Simulation summary

| Crystal | Space group | Theory | Shear modulus [GPa] | Young's modulus [GPa] |
|---|---|---|---|---|
| P2-type CoNaO₂ | - | r2SCAN+U | 97.3 | 242 |
| V3BC | C2/m | r²SCAN | 175 | 429 |
| Sc-Zr-In compound Sc₂Zr₆In | P6̄m2, no. 187 | r²SCAN | 44 | 113 |
| Gd-Pd-Zn-Ga compound GdPdZnGa₃ | Cmcm, no. 63 | r2SCAN+rVV10 | 50 | 128 |